r2SCAN gives Pb5S4Te (space group No. 12) a calculated min. direct gap of 0.853 eV.
PBE gives neutral antisite Ni on the Ge sublattice (Ni_{Ge}) in Ni2GeSi (space group No. 11) (supercell size: 32 atoms) a mean outward relaxation of the nearest neighbours around the defect of -0.004 angstrom and a largest displacement magnitude among host-lattice atoms of 0.195 angstrom.
rev-vdW-DF2 predicts that the (111) surface of Nb (space group Im-3m) (6.6 Å film) (remark: doubtful: it includes the strain energy of another functional's geometry) has a surface formation energy of 2.70 J m-2. As measured, Nb (Im-3m) has a mean surface energy of 2.1 J/m² (high temperature, near melting point).
PBEsol gives Sr2ZnTeO6 (space group Fm-3m) a crystal density of 6.186 g/cc, a mean nearest-neighbour (NN) spacing of 2.107 angstrom, a cell parameter a of 7.929 angstrom and an average bond length from Sr to its 12 closest atoms of 2.804 angstrom.